First-principles data

At the transition-state theory on r²SCAN+rVV10 level, the ligand transfer F* + SOCl2 → Cl* + SOFCl, which hands Cl to a top Si atom (originally bonded to 3 O and 1 F) on amorphous SiO2 with 4.1×10¹⁴ F atoms/cm² (A = 1.45 nm² per surface cell) (remark: this method missed its lab check on barriers; one patch of a glass that a learned potential made; the surface is metastable, as it has a lower form) shows a log10 of the reaction rate per free site (s⁻¹) from the gas at 1 Torr and 150 °C of -21.3, a log10 of the reaction rate per free site (s⁻¹) from the gas at 1 Torr and 250 °C of -17.0, a log10 of the reaction rate per free site (s⁻¹) from the gas at 1 Torr and 350 °C of -14.1, a common logarithm of the elementary-step rate constant in s⁻¹ at 150 °C, referenced to the adsorbed state of -15.1, a common logarithm of the elementary-step rate constant in s⁻¹ at 250 °C, referenced to the adsorbed state of -9.9 and a common logarithm of the elementary-step rate constant in s⁻¹ at 350 °C, referenced to the adsorbed state of -6.4.
At the transition-state theory on r²SCAN+rVV10 level, the etch step (*Ge)Si(OH)3 + HF(g) → *GeH + SiF(OH)3(g) (HF breaking the last Si-Ge back bond) on slab of Ge(111) whose top-layer atoms are each capped with one H (1.25 nm² slab model) (remark: this method missed its lab check on barriers) shows a log10 of the reaction rate per free site in s⁻¹ from the gas phase at 1 Torr and 25 °C of -13.6, a log10 of the reaction rate per free site in s⁻¹ from the gas phase at 1 Torr and 250 °C of -7.0, a log10 of the reaction rate per free site in s⁻¹ from the gas phase at 1 Torr and 600 °C of -3.4, a decadic logarithm of the barrier-crossing rate constant in s⁻¹ from the adsorbed state at 25 °C of -11.4, a decadic logarithm of the barrier-crossing rate constant in s⁻¹ from the adsorbed state at 250 °C of -1.3 and a decadic logarithm of the barrier-crossing rate constant in s⁻¹ from the adsorbed state at 600 °C of 4.1.